Computed values

1. Nb4W3Mo4 in C2/m, (110) surface, 4.4 Å film: HSE06 hybrid DFT DOS near E$_{F}$ (about ±0.2 eV) 0.818 states/eV per atom
2. Ta$_{3}$Re$_{3}$S$_{11}$Cl in P$\bar{1}$, No. 2, distant pair: rVV10 DOS near E$_{F}$ (about ±0.4 eV) 0.287 states/eV per atom, binding energy E$_{b}$ of the defect pair (negative for attraction) 0.108 eV